First-principles data

According to HSE, orthorhombic CuH3IO6·H2O [P212121] has a computed smallest direct band-gap energy Eg,dir of 3.87 eV and a computed energy gap including spin-orbit interaction of 3.83 eV.
According to HSE, Al2AmTe4 [P4/nbm] has a computed smallest direct band-gap energy Eg,dir of 1.32 eV.
According to HSE, monoclinic Rb4Fe3F12 [C2/m] has a computed smallest direct band-gap energy Eg,dir of 4.30 eV.
At the HSE level, orthorhombic NiSbO2 [C2221] shows a computed smallest direct band-gap energy Eg,dir of 0.83 eV and a computed energy gap including spin-orbit interaction of 0.82 eV.
According to r²SCAN+U, orthorhombic CeV2O5 [Cmcm] has a computed smallest direct band-gap energy Eg,dir of 0.10 eV.
At the HSE level, trigonal PbNiPuO6 [P-31c] shows a computed smallest direct band-gap energy Eg,dir of 1.05 eV.
According to HSE, orthorhombic Ca5In2P6 [Pbam] has a computed smallest direct band-gap energy Eg,dir of 1.18 eV and a computed energy gap including spin-orbit interaction of 1.18 eV.
At the HSE level, orthorhombic Ce3NS3 [Pnma] shows a computed smallest direct band-gap energy Eg,dir of 1.32 eV.